Simulation summary

r2SCAN run on NbCoNi4 [No. 216] finished: wavelength (dip in reflectance) = 460 nm, reflectance (dip in reflectance) = 56 %
r2SCAN run on La2PtCu3Ge4 [P-4m2] finished: wavelength (dip in reflectance) = 620 nm, reflectance (dip in reflectance) = 49 %
r2SCAN run on SrPd2Sn2 [I4/mmm] finished: wavelength (dip in reflectance) = 470 nm, reflectance (dip in reflectance) = 34 %
r2SCAN run on CaTiIr2 [No. 123] finished: wavelength (dip in reflectance) = 630 nm, reflectance (dip in reflectance) = 46 %
r2SCAN run on Ba3RhIn [No. 12] finished: wavelength (dip in reflectance) = 600 nm, reflectance (dip in reflectance) = 44 %
r2SCAN run on Hf2Al3C4 [P63/mmc] finished: wavelength (dip in reflectance) = 520 nm, reflectance (dip in reflectance) = 32 %
r2SCAN run on LiScPtAl [No. 216] finished: wavelength (dip in reflectance) = 480 nm, reflectance (dip in reflectance) = 40 %
r2SCAN run on FeSi-type PdAl finished: wavelength (dip in reflectance) = 520 nm, reflectance (dip in reflectance) = 37 %
r2SCAN run on Y2TaPt4Si3 [No. 115] finished: wavelength (dip in reflectance) = 650 nm, reflectance (dip in reflectance) = 39 %
r2SCAN run on Ag2Bi [No. 227] finished: wavelength (dip in reflectance) = 410 nm, reflectance (dip in reflectance) = 58 %
r2SCAN run on ordered Mg0.5Zn0.5Zr [No. 99] finished: wavelength (dip in reflectance) = 480 nm, reflectance (dip in reflectance) = 54 %
r2SCAN run on La4AgAl3 [No. 123] finished: wavelength (dip in reflectance) = 550 nm, reflectance (dip in reflectance) = 58 %